Calculated properties

We ran PBEsol on HSE06 geometries on vanadium (V, which isn't a vacancy) on Si's site in 4H-SiC (P63mc) (4H polytype, charge 0, spin 1/2, on the quasi-cubic site of Si, about Cs symmetry) (remark: a mean over unlike nuclei or directions; not a gapped ground state in this method) and found that its combined contribution of all carbon atoms to the net spin magnetisation is -0.01 electrons, its combined contribution of all silicon atoms to the net spin magnetisation is 0.09 electrons and its combined contribution of all vanadium atoms to the net spin magnetisation is 0.92 electrons.